## C₂H₂ adsorbate on Ir(100)
rev-vdW-DF2 results
shortest C–Ir bond length between adsorbate and surface: 2.11 Å
C–H bond distance in the adsorbate: 1.10 Å
C–C bond length in the adsorbate: 1.44 Å